{"compound": "Ge1 Ni1 Te1", "space_group": "Pca21, orthorhombic", "method": "r²SCAN", "volume per atom [Å³ per atom]": 18.6}
{"compound": "CdRh2O4", "space_group": "Fd-3m", "method": "HSE06", "calculated E_g^dir [eV]": 2.75}
{"compound": "YH3 (yttrium hydride)", "space_group": "P63/mmc, hexagonal", "method": "r²SCAN+rVV10", "net magnetization [μB per atom]": 0.00}
{"compound": "HfO2:Zr (3.2 nm, uncomplexed Zr) on SiO2 (1 nm)", "method": "PBEsol", "SiO2-equivalent thickness [nm]": 1.72}
{"compound": "BaIr2B3", "space_group": "P6/mmm", "method": "a learned potential, on a structure that the potential relaxed and DFT didn't", "V_MLIP (MLIP-relaxed geometry, not DFT-relaxed) [Å³ per atom]": 13.95, "energy of formation ΔE_f from a machine-learned interatomic potential at the geometry optimized with that potential rather than DFT [eV/atom]": 0.173, "ML-potential decomposition energy (negative if stable, structure relaxed by the potential and not by DFT) [meV/atom]": 641}
{"compound": "beta-MgCl2", "space_group": "P-3m1", "method": "r²SCAN+rVV10", "density ρ [g/cm3]": 2.39, "energy above the lowest-energy combination of other phases [meV/atom]": -1445, "atomisation energy per atom [eV/atom]": 3.71, "measured": "MgCl2 (R-3m): cohesive energy = 1032.4 kJ/mol (298.15 K, atomisation enthalpy at 298 K); MgCl2 (hexagonal, R-3m): density = 2320 kg/m³, or 2.32 g/cm³ (298 K)"}
{"compound": "Cs2PdF6 (cesium palladium fluoride)", "space_group": "Fm-3m, cubic", "method": "r²SCAN", "density ρ [g/cm3]": 4.41, "energy above the lowest-energy combination of other phases [meV/atom]": -70, "atomisation energy per atom [eV/atom]": 3.53}
{"compound": "BaBeSi", "space_group": "P63/mmc", "method": "r²SCAN+rVV10", "net magnetization [μB per atom]": 0.00}
{"compound": "TiNb4NiSn2 intermetallic", "space_group": "I4/mcm, tetragonal", "method": "r²SCAN", "density ρ [g/cm3]": 8.40, "atomisation energy per atom [eV/atom]": 5.46, "N(E_F) [per eV per atom]": 0.588}
{"compound": "Hf5AlSn3", "space_group": "P63/mcm", "method": "r²SCAN", "volume per atom [Å³ per atom]": 20.8}
{"compound": "NbMoSi4", "space_group": "P6422", "method": "r²SCAN", "E_f [eV/atom]": -0.47}
{"compound": "LiCaAu intermetallic", "space_group": "F-43m, cubic", "system": "(210) facet", "method": "r²SCAN", "remark": "perhaps lowered by a distortion", "surface formation energy [J m-2]": 0.62}
{"compound": "F8 Pb1 Si1", "space_group": "C2/m, monoclinic", "method": "HSE06+D3", "E_f [eV/atom]": -2.52}
{"compound": "WS2 containing 10^20.6 Ta atoms/cm³, grown at 950 °C and anion richness 0.3 (0 = anion-poor, 1 = anion-rich)", "method": "r²SCAN", "remark": "an upper limit", "log₁₀ of the charge carried by compensating defects in e per cm³": 12}
{"compound": "(10-10)-oriented ordered W0.5Mo0.5C surface", "space_group": "P-6m2, hexagonal", "method": "BEEF-vdW, on RPBE's structures", "N adsorption energy (BEEF-vdW) [eV]": -1.27}
{"compound": "Ca2O(OH)2", "space_group": "P-3m1", "method": "r²SCAN+rVV10", "density ρ [g/cm3]": 2.64, "energy above the lowest-energy combination of other phases [meV/atom]": 29, "atomisation energy per atom [eV/atom]": 4.90}